DFT results

formula, space group, case, method, remark, result
CHNCC adsorbate on the Al/Co-terminated CoAl(110) facet, -, -, RPBE//rev-vdW-DF2, the same calculation in rev-vdW-DF2 missed its lab check, "ΔEf (vs. CH4(g), NH3(g), H2(g)) 6.26 eV"
solid Ga(C3H9As)Cl3 (C3H9As has SMILES C[As](C)C), -, "molecular crystal, space group P21/m, 2 formula units per primitive cell", r²SCAN+rVV10//rev-vdW-DF2, the same calculation in rev-vdW-DF2 missed its lab check on differences between like compounds, sublimation energy at 0 K without ZPE 120.8 kJ mol⁻¹; molar sublimation enthalpy Δ_subH_m(298 K) 115.4 kJ mol⁻¹
gas-phase reaction Sb(iPr)3 → SbH(iPr)2 + propene, -, -, r²SCAN-D4//PBE0-D3(BJ), not checked against measurements, reaction enthalpy at 298 K 91.6 kJ mol⁻¹
the reaction NH2* + O* → NH* + OH* on Si-terminated NiSi2(111), -, -, harmonic transition-state theory on optB88-vdW//rev-vdW-DF2, the same calculation in rev-vdW-DF2 missed its lab check on barriers, "200 °C forward rate constant per site at unit coverages, log10(k/s⁻¹) 8.8; 300 °C forward rate constant per site at unit coverages, log10(k/s⁻¹) 9.2; 400 °C forward rate constant per site at unit coverages, log10(k/s⁻¹) 9.5; log10 of the backward rate constant in site⁻¹ s⁻¹ at 300 °C and unit coverages 11.1"
O/Mo3Si(110) adlayer system with atomic O on the Si termination, -, 1.35 nm² cell, rev-vdW-DF2, not checked against measurements, "average formation energy per adsorbate with respect to O2 gas, 0.7 adsorbates/nm² -3.09 eV"
Mo5Si3, I4/mcm, "C on Si's site, the 8h Si site", RPBE + defect scattering theory, not checked against measurements, orientationally averaged specific residual resistivity (dilute limit) 33.6 μΩ cm per at.%
wurtzite Al0.75Sc0.25N with Hf on 6.25% of the cation sites and compensating vacancies on 2.08% of the cation sites, -, "(0001) film at +1% biaxial strain, one quasi-random Al32Sc12Hf3N48 cell", LDA, the same calculation in HSE06 missed its lab check, computed energy band gap (counting any defect levels) 2.41 eV
the gas-phase reaction Ti(NEt2)(OMe)3 → Ti(NHEt)(OMe)3 + C2H4, -, -, ωB97M(2)//PBE0-D3(BJ), not checked against measurements, reaction enthalpy at 298 K 84.8 kJ mol⁻¹
low-density non-crystalline InGaZnO4 (mass density 4.75 g/cm³), -, "In atom (bonded to 5 O at 2.08 to 2.16 Å), defect-free, quenched sample 4", LAK on r²SCAN geometries, "such values missed their lab check, which had only other elements; a learned potential made the glass", nuclear quadrupole interaction constant C_Q(¹¹⁵In) 237 MHz
the gas-phase reaction SiH3(CF3) → SiH2 + CHF3, -, -, ωB97M(2)//PBE0-D3(BJ), the same calculation in ωB97M-V missed its lab check, "enthalpy of activation, ΔH‡, at T = 298 K for one step 310.9 kJ mol⁻¹"
P2O5-SiO2 glass with an atomic ratio Si:P of 8:1 (model composition Si32P4O74), -, "one Xe atom, at one cell's lowest site, centred 3 Å from the nearest atom of the undisturbed glass, closest contact Xe to O 3.25 Å", rev-vdW-DF2 on r²SCAN+rVV10 geometries, not checked against measurements; the glass is a bond-switching model; bonds of the glass change; counted from a lower form of the glass, incorporation energy relative to the isolated gas species (negative if bound) -0.02 eV
cation-deficient wurtzite Zn0.67Mg0.33O with 2.08% of cation sites vacant to compensate Sc on 4.17% of cation sites, -, "stress-free, one quasi-random Zn29Mg16Sc2O48 cell, single domain", r2SCAN, not checked against measurements; functionals disagree widely, e33 1.93 C m⁻²
YF3(010), -, "reaction Y(NMe2)3* → Y vacancy + Y(NMe2)3(g) at a top Y atom (originally bonded to 8 F), 1.66 nm² cell", r²SCAN+rVV10, not checked against measurements; a state may be metastable, E_des of the etch product 4.57 eV
the gas-phase reaction CCl2 → CCl + Cl, -, -, a collision-limit estimate on CCSD(T)//PBE0-D3(BJ), not checked against measurements, log10 of the upper limit to the high-pressure-limit rate constant (s⁻¹) at 200 °C -18.5; log10 of the upper limit to the high-pressure-limit rate constant (s⁻¹) at 300 °C -12.4; log10 of the upper limit to the high-pressure-limit rate constant (s⁻¹) at 400 °C -8.1
amorphous Si:H at 10 at.% H concentration (cell composition H12Si108), -, "reaction Si-Si + H2 → Si-H + H-Si of one molecule with one Si-Si bond, at one 2.37 Å bond picked for a low transition state, with the attacked Si bonded to 4 Si, and the leaving Si to 4 Si at angles of 84°, 121° and 131° to the bond", PBE0-D3(BJ) on r²SCAN+rVV10 geometries, not checked against measurements; a learned potential made the glass; some cells of the glass have a lower form, energy of the unreacted molecule adjacent to the bond vs. the isolated molecule and guest-free glass 0.09 eV
amorphous ternary oxide containing indium and zinc in a mole ratio of 1 to 3, -, "Zn atom (neighbours O at 1.95, 1.99, 2.03 and 2.11 Å; nearest metal Zn at 2.89 Å; 2.04 Å from the defect) at an O vacancy (charge +2; the missing O was bonded to 1 In and 4 Zn; nearest metals Zn at 2.0 Å, Zn at 2.0 Å, In at 2.3 Å, Zn at 2.8 Å and Zn at 2.9 Å)", r2SCAN, "not checked against measurements; a learned potential made the glass; without the cell's charged background, about 0.2 eV higher per unit of positive charge; with the core hole its sign may differ", "initial-state ΔBE(Zn 1s) vs. the Zn mean in the defect-free film 0.48 eV; Zn 1s binding energy shift in the initial-state approximation, relative to the same atom without the defect 0.78 eV"